Q: What does DFT-r2SCAN give for orthorhombic Fe3Co3C [Pbcm]?
A: The formation energy is 0.14 eV per atom.

Task: estimate the r2SCAN+rVV10 result for monoclinic Mg2Fe2Se5 [P2/c].
Answer: formation energy -0.81 eV per atom